Simulation summary

According to ωB97M-V//r2SCAN+rVV10, the reaction O-H* + HfCl4 → O-HfCl3* + HCl at a full inhibitor layer of butyl(dimethylamino)dimethylsilane (bound by SiMe2(nBu)(NMe2) + H* → SiC6H15* + C2H7N; 2.5 per nm²), less one molecule per cell, on amorphous HfO2 with 6.7 OH per nm² (1.19 nm² cell) (remark: not checked against measurements; one patch of a glass that a learned potential made) has a transition-state energy (relative to the separated reactants) of -0.61 eV, an activation barrier (from the adsorbed state) of 1.18 eV, a shift of the transition-state energy by the inhibitor (inhibited less uninhibited surface, each at its best site) of 0.99 eV, a reaction energy (from the separated reactants to the adsorbed products) of -0.78 eV and a reaction energy (from the separated reactants to the separated products) of -0.57 eV.

According to transition-state theory on rev-vdW-DF2//r2SCAN+rVV10, the reaction [C6H6N]* + Hf(MeCp)2Me2 → Me* + [C6H6N]Hf(MeCp)2Me (Hf(MeCp)2Me2 = dimethylbis(methylcyclopentadienyl)hafnium) at a full inhibitor layer of aniline (bound by aniline → C6H6N* + ½ H2; 5.4 per nm²) on clean Cu(111) surface (lateral cell area 1.48 nm², under 10 Pa of gas) (remark: not checked against measurements; a surface atom is drawn up, over an unknown barrier; an inhibitor lifts off the surface, over an unknown barrier; an unconfirmed saddle; the separated products may be too high; with estimated vibrations) has a log10 of the net rate per site in s⁻¹, ignoring competing reactions (150 °C) of -17.1, a log10 of the net rate per site in s⁻¹, ignoring competing reactions (250 °C) of -14.0 and a log10 of the net rate per site in s⁻¹, ignoring competing reactions (350 °C) of -12.1.

At the transition-state theory on rev-vdW-DF2//r2SCAN+rVV10 level, the reaction C4H11O2Si* + H2 → C4H12O2Si + H* at a full inhibitor layer of butyltrihydroxysilane (bound by Si(nBu)(OH)3 + H* → SiC4H11O2* + H2O; 2.8 per nm²) on OH-terminated amorphous SiO2 (4.1 OH nm⁻²) (lateral cell area 1.45 nm², under 10 Pa of gas) (remark: r2SCAN+rVV10 missed its lab check on layers' densities and losses; one patch of a glass that a learned potential made; the slab has a lower form) shows a log10 of the net rate per site in s⁻¹, ignoring competing reactions (150 °C) of -27.5, a log10 of the net rate per site in s⁻¹, ignoring competing reactions (250 °C) of -21.7, a log10 of the net rate per site in s⁻¹, ignoring competing reactions (350 °C) of -17.8 and a log10 of the net rate per site in s⁻¹, ignoring competing reactions (450 °C) of -14.9.

According to r2SCAN+rVV10, the reaction C8H10N* + H2O → PhNMe2 + OH* at a full inhibitor layer of N,N-dimethylaniline (bound by PhNMe2 → C8H10N* + ½ H2; 1.9 per nm²) on clean Ru(0001) surface (surface cell area 1.57 nm²) has a H-C distance at the transition state (a bond that the reaction forms) of 1.42 Å, a O-H distance at the transition state (a bond that the reaction breaks) of 1.26 Å, a N-Ru distance at the transition state (a bond that the reaction breaks) of 2.24 Å, a C-Ru distance at the transition state (a bond that the reaction breaks, shortest of 7) of 2.14 Å, a C-Ru distance at the transition state (a bond that the reaction breaks, longest of 7) of 2.54 Å and a lower bound on the transition state's imaginary frequency of 1342 cm-1.

At the transition-state theory on optB88-vdW//r2SCAN+rVV10 level, the reaction Mn(EtCp)2 → Mn(EtCp)* + EtCp* (Mn(EtCp)2 = bis(ethylcyclopentadienyl)manganese) on bare (100) face of TiN (lateral cell area 1.16 nm², under 10 Pa of gas) (remark: r2SCAN+rVV10 missed its lab check on sticking probabilities; a higher saddle may lie on the way; a lower path may exist; a structure isn't fully relaxed; crowded by its periodic images) shows a log10 of the reverse rate constant in s⁻¹ (250 °C) of 0.8.

At the transition-state theory on r2SCAN+rVV10 level, the reaction [C4H9S]* + Hf(OtBu)4 → OtBu* + [C4H9S]Hf(OtBu)3 (Hf(OtBu)4 = tetrakis(tert-butoxo)hafnium) at a full inhibitor layer of butanethiol (bound by BuSH → C4H9S* + ½ H2; 6.1 per nm²), less one molecule per cell, on clean W(110) surface (lateral cell area 1.48 nm², under 10 Pa of gas) (remark: not checked against measurements; from a constrained structure, not a true saddle; the reference layer relaxed to a lower form; with estimated vibrations) shows a log10 of the prefactor of the reaction from the adsorbed state in s⁻¹ (250 °C) of 9.7 and a log10 of the rate constant of the reaction from the adsorbed state in s⁻¹ (250 °C) of -72.4.